DFT results

B3LYP-D4/C-PCM with no outer waters gives aqueous [Zr(C6H5O7)(H2O)5]⁺ (square antiprismatic, singlet, ligand bound by 1 alcohol O and 2 carboxyl O, protonated at carboxyl O; ligand, in any protonation state: citrate) a Zr–O (ligand alcohol) bond distance of 2.009 Å, a shortest Zr–O(carboxyl) bond length of 2.153 Å, a maximum bond length d(Zr–O) to the ligand's carboxyl oxygen of 2.161 Å, a d_min(Zr–OH2) of 2.280 Å and a longest Zr–O(aqua) distance of 2.361 Å.